Calculated properties

| compound | space group | case | method | remark | result |
|---|---|---|---|---|---|
| CdHfO3 | Cmcm | - | r²SCAN | - | enthalpy of formation -2.67 eV atom⁻¹ |
| tetragonal LiCa₂NS | P4/mmm, no. 123 | - | GGA-PBEsol | - | effective mass of electrons 0.35 m0 |
| rhombohedral BeMg₄S₄Te | R3m, no. 160 | - | GW (G0W0@r2SCAN) | - | calculated E_gap 2.66 eV |
| tetragonal YScIn₂N₄ | P4mm, no. 99 | - | GGA-PBEsol | - | bulk elastic modulus 178 GPa |
| monoclinic Ba₂Ga₄Te₃Se₅ | Pm, no. 6 | - | GGA-PBEsol | doubtful | static dielectric constant 11.3 |
| Co2AuSi2 | P4/mbm | - | GGA-PBEsol | - | enthalpy of formation -0.41 eV atom⁻¹ |
| rhombohedral Ta₅V₂ | R-3m, no. 166 | - | DFT-LDA | - | N(E) within ~0.2 eV of EF 1.394 states/eV per atom |
| rhombohedral Sr₂AuN | R-3m, no. 166 | using the Ca₂AuN cell parameters | r²SCAN | - | mean distance to the closest neighbouring atom 2.628 Å; average distance from the Sr site to its 3 nearest neighbors 2.491 Å |
| rhombohedral zinc silicon nitride (ZnSiN₂) | R3m, no. 160 | - | PET-OMat-S (machine-learned potential) | without LO-TO splitting | ω_max(Γ) 984 1/cm |
| rhombohedral boron monoselenide (BSe) | R-3m, no. 166 | (0001) plane strained biaxially by -0.8% | HSE06+D3(BJ) | - | mean atomic volume 15.2 Å^3/atom |
| rhombohedral Sc₂PbSnO₆ | R3, no. 146 | - | HSE | - | min. optical phonon freq. at Γ (imag. as negative) 80.58 1/cm |
| monoclinic LuInO₂F₂ | Pc, no. 7 | - | DFT-LDA | doubtful: it includes the strain energy of another functional's geometry | excess enthalpy over a mechanical mixture of P21/c InOF and P21/c LuOF 25.32 meV/atom |
| orthorhombic Ti₃Ir | Immm, no. 71 | - | vdW-DF2 | - | N(E) within ~0.2 eV of EF 1.212 states/eV per atom; mean carrier speed at the Fermi energy 2.537 10⁵ m/s |
| cubic RbMgRhH₆ | F-43m, no. 216 | - | GGA-PBEsol | - | effective mass of electrons 0.60 m0 |
| tetragonal CaIn₃Al | I4mm, no. 107 | P = 2 GPa | HSE | - | calculated E_gap 0.00 eV |
| tetragonal B₂NP | P-4m2, no. 115 | uniaxial strain ε = -1% along [001] | r²SCAN | - | energy difference ΔE with respect to the unstrained lattice 1.373 meV/atom; uniaxial stress (tension positive) -4.761 GPa |